First-principles data

a Si vacancy near the interface of SiO2 on Si(111), 1.5 Å into the Si from interface 2, at a site bonded to 4 Si
functional: HISS
remark: one site in one model; one charge is only metastable; a nearby site is lower; a lower state of another sort isn't counted; includes a wider rearrangement of the stack; the carrier is trapped on other atoms nearby; the same calculation in HSE06 missed its lab check
ε(-1/-2) − E_VBM, Si: 2.09 eV

vacant Si site near the boundary between Si3N4 and a Si(111) substrate, 1.7 Å into the Si from interface 1, at a site bonded to 4 Si
functional: HSE06 hybrid DFT
remark: one site in one model; one charge is only metastable; the defect moves or rebonds away from this site; this method missed its lab check
ε(+2/0) − E_VBM, Si: -0.24 eV
E_C − E_t (+2/0, Si): 1.37 eV
+2/0 CTL referenced to the VBM of amorphous Si3N4: 1.24 eV
energy from the +2/0 transition level up to the amorphous Si3N4 CBM: 3.20 eV
ε(+1/0) − E_VBM, Si: -0.61 eV
E_C − E_t (+1/0, Si): 1.73 eV

B on the Si site near the interface of HfO2 on Si(001), depth 3.1 Å in the Si, upper (001) face against HfO2, interface 1
functional: HSE06 hybrid DFT
remark: one site in one model; this method missed its lab check
ε(0/-1) − E_VBM, Si: 0.13 eV

vacant O site near the interface of the HfO2/SiO2 stack on the (001) face of Si, in amorphous HfO2, 2.8 Å away from interface 3, which is the second interface between SiO2 and HfO2, with 4 bonds to Hf
functional: HISS
remark: one site in one model; the defect moves or rebonds away from this site; a lower structure may be missing; the same calculation in HSE06 missed its lab check
ε(+2/0) − E_VBM, Si: 0.92 eV

P occupying a lattice site of Si with additional H near the interface between a film of Al2O3 and its Si(001) substrate, depth 3.2 Å in the Si, upper (001) face against Al2O3, interface 1
functional: HSE06 hybrid DFT
remark: one site in one model; the passivant doesn't stay bonded at the defect; this method missed its lab check
ε(+2/0) − E_VBM, Si: 0.09 eV

Si vacancy plus 3 H atoms near the interface of Si4O5N2 on an Si(001) substrate, depth in Si = 1.0 Å, relative to interface 1
functional: TASK
remark: one site in one model; the same calculation in HSE06 missed its lab check
ε(+1/0) − E_VBM, Si: 0.18 eV
ε(0/-1) − E_VBM, Si: 0.84 eV

interstitial oxygen near the interfaces of a Hf0.5Zr0.5O2/SiO2 bilayer dielectric on Si(001), 0.3 Å into the amorphous Hf0.5Zr0.5O2 from interface 2, the first interface of SiO2 with Hf0.5Zr0.5O2, bonded to 1 Hf + 1 O + 1 Zr at charge 0, bonded to 1 Si + 1 Zr at charge -2
functional: TASK
remark: one site in one model; one charge is only metastable; the defect moves or rebonds away from this site; the same calculation in HSE06 missed its lab check
ε(0/-2) − E_VBM, Si: -1.52 eV

interstitial oxygen near the interfaces of a ZrO2/SiO2 bilayer dielectric on Si(001), in a-SiO2 at a distance of 0.9 Å from interface 1, where the upper Si(001) surface meets SiO2, attached to 2 Si when q = +1 and 2 Si when q = -2
functional: HSE06 hybrid DFT
remark: one site in one model; one charge is only metastable; its rebonding leaves an atom further out short of a bond; the defect moves or rebonds away from this site; not converged with the cell's size; its depth differs with its charge; this method missed its lab check
ε(+1/-2) − E_VBM, Si: -0.16 eV
E_C − E_t (+1/-2, Si): 1.28 eV
+1/-2 CTL referenced to the VBM of amorphous SiO2: 3.74 eV
energy from the +1/-2 transition level up to the amorphous SiO2 CBM: 3.73 eV
+1/-2 CTL referenced to the VBM of amorphous ZrO2: 2.93 eV
energy from the +1/-2 transition level up to the amorphous ZrO2 CBM: 2.13 eV